Task: estimate the r²SCAN result for the point defect S_P in tetragonal In₂Al₂PAs₃ (space group P-4m2, no. 115) (1/4 substitution).
Answer: cell length a 4.139 Å, unit-cell parameter c 11.71 Å, average distance from the dopant site to its 4 nearest neighbors 2.625 Å and per-atom volume change ΔV/V0 0.703 %